| formula | symmetry | case | method | remark | result |
|---|---|---|---|---|---|
| one Mn atom on defect-free freestanding single-layer 1H-WS2 | - | - | HSE06+rVV10 on r²SCAN+rVV10 geometries | the same calculation in r2SCAN+rVV10 missed its lab check | E_ads at the most favorable site, referenced to the isolated atom, positive for binding 0.33 eV; transition-state energy for penetration relative to the free atom 3.03 eV |
| one Bi atom on defect-free freestanding single-layer 1H-WS2 | - | - | rev-vdW-DF2 on r²SCAN+rVV10 geometries | the same calculation in r2SCAN+rVV10 missed its lab check | E_ads at the most favorable site, referenced to the isolated atom, positive for binding 0.33 eV; transition-state energy for penetration relative to the free atom 8.23 eV |
| Ir | #225 | Al-O pair (Al on Ir's site and O off-centre on a vacant Ir site), 4.85 Å pair in a 108-site cell, parent sites 4.72 Å apart, no host atom common to both first shells, O–Ir coordination number 3 | r²SCAN | this method missed its lab check on indium's pairs in Cu and Ag; may include binding to the vacancy beside O | E_b (positive if bound) -0.028 eV |
| Cu | #225 | Ti-P pair (Ti on Cu's site and P on Cu's site), supercell of 108 sites, pair distance 3.57 Å, ideal sites 3.57 Å apart, 4 shared host neighbours | r²SCAN | this method missed its lab check on indium's pairs in Cu and Ag | E_b (positive if bound) -0.096 eV |
| CuAl2 | I4/mcm | O-O pair (interstitial O), θ phase structure, 96-site supercell, 2.59 Å apart, sharing 2 host neighbours, each O beside 4 Al | PBEsol on rescaled r²SCAN geometries | not checked against measurements | E_b (positive if bound) 0.394 eV |
| one Pt atom on free-standing single-layer h-BN with one missing B atom, under 4% biaxial tensile strain | - | - | rev-vdW-DF2 on r²SCAN+rVV10 geometries | the same calculation in r2SCAN+rVV10 missed its lab check | E_ads at the most favorable site, referenced to the isolated atom, positive for binding 7.53 eV; transition-state energy for penetration relative to the free atom -6.75 eV; ΔE at the most stable site, relative to an adatom on the defect-free sheet -5.47 eV; energy relative to an adatom on the pristine sheet at the transition state for passing through -4.69 eV |
| Mo adatom on a free-standing 1H-WSe2 monolayer with a nearest-neighbour Se divacancy in the top layer | - | - | HSE06+rVV10 on r²SCAN+rVV10 geometries | the same calculation in r2SCAN+rVV10 missed its lab check | E_ads at the most favorable site, referenced to the isolated atom, positive for binding 4.15 eV; ΔE at the most stable site, relative to an adatom on the defect-free sheet -3.39 eV |
| one Cd atom on free-standing monolayer h-BN with a single N vacancy | - | - | RPBE on r²SCAN+rVV10 geometries | the same calculation in r2SCAN+rVV10 missed its lab check | E_ads at the most favorable site, referenced to the isolated atom, positive for binding -0.04 eV; transition-state energy for penetration relative to the free atom 5.31 eV; ΔE at the most stable site, relative to an adatom on the defect-free sheet -0.08 eV; energy relative to an adatom on the pristine sheet at the transition state for passing through 5.19 eV |
| Ag adatom on a free-standing 1H-WS2 monolayer with a nearest-neighbour S divacancy in the top layer | - | - | rev-vdW-DF2 on r²SCAN+rVV10 geometries | the same calculation in r2SCAN+rVV10 missed its lab check | E_ads at the most favorable site, referenced to the isolated atom, positive for binding 2.12 eV; transition-state energy for penetration relative to the free atom 3.83 eV; ΔE at the most stable site, relative to an adatom on the defect-free sheet -1.54 eV; energy relative to an adatom on the pristine sheet at the transition state for passing through 4.41 eV |
| one Ir atom on free-standing graphene with a divacancy whose 4 rim atoms are alternately substituted by N and O | - | - | HSE06+rVV10 on r²SCAN+rVV10 geometries | the same calculation in r2SCAN+rVV10 missed its lab check | E_ads at the most favorable site, referenced to the isolated atom, positive for binding 4.64 eV; ΔE at the most stable site, relative to an adatom on the defect-free sheet -3.47 eV |
| one Mo atom on free-standing single-layer h-BN from which one hexagonal ring of six atoms is removed | - | - | RPBE on r²SCAN+rVV10 geometries | the same calculation in r2SCAN+rVV10 missed its lab check | E_ads at the most favorable site, referenced to the isolated atom, positive for binding 5.37 eV; ΔE at the most stable site, relative to an adatom on the defect-free sheet -5.50 eV |
| Mo | Im-3m | F-O pair (F off-centre on a vacant Mo site and interstitial O), 108-site supercell, 2.43 Å apart, sharing no host neighbours, F beside 5 Mo, O beside 5 Mo | RPBE on rescaled r²SCAN geometries | not checked against measurements; may include binding to the vacancy beside F; the interaction reaches far, so further shells and periodic images may matter | E_b (positive if bound) 2.461 eV |